According to r²SCAN+D3(BJ), 2H-niobium(IV) selenide (space group P6₃/mmc, #194) has a bulk modulus of 46 GPa. As measured, NbSe2 (P63/mmc) has a bulk modulus of 41 GPa.
According to PET-MAD-S 1.6 (machine-learned potential), InGa₄Al₃Sb₈ (space group R3m, #160) (remark: without LO-TO splitting) has a top optical phonon of 319 cm-1.